First-principles data

Nb₂CN in R3̄m, rhombohedral, (101̄0)-plane biaxial strain: -1.5% | DFT (PBE) | calculated energy gap 0.00 eV
GeSnSi₄N₈ in P1, triclinic, +1.2% [100] uniaxial strain | DFT (PBEsol) | elastic strain energy 1.760 meV per atom | uniaxial normal stress (compression negative) 4.447 GPa